DFT results

| Formula | Space group | Case | Method | Remark | Result |
|---|---|---|---|---|---|
| ordered Ga0.2Al0.8P0.4Sb0.5As0.1 | No. 5 | - | PBEsol | - | hole mass (harmonic mean over directions) 0.200 m_e |
| Ba2 O6 Ru1 Sr1 | No. 87 | - | mBEEF | doubtful: it includes the strain energy of another functional's geometry | formation energy -2.38 eV/atom |
| ordered MoS0.2Se0.8Te | No. 156 | - | r2SCAN+rVV10 | - | density 7.101 g/cm³; mean distance to the nearest neighbour 2.619 Å; lattice constant a 3.418 Å; lattice constant c 33.87 Å; mean distance from the Mo site to its 6 nearest neighbours 2.631 Å |
| Cu1 O1 P1 Th1 | No. 129 | under biaxial strain of +1% in the (110) plane | PBEsol | - | volume 15.5 Å³/atom |
| Ge1 Sc2 Te4 | No. 119 | - | r2SCAN | doubtful | hole mass (harmonic mean over directions) 0.422 m_e |
| Hg5S2SeTe2 | C2/m | on the lattice of Sn5S2SeTe2 | r2SCAN | - | density of states within about 0.2 eV of the Fermi level 0.287 states/eV per atom |
| Hf1 Sb1 Sc1 | No. 129 | - | PET-OMAD-S (machine-learned potential) | - | volume 22.2 Å³/atom |
| Co4 Si1 | No. 87 | FM configuration | r2SCAN | - | magnetic moment 1.18 μB/atom |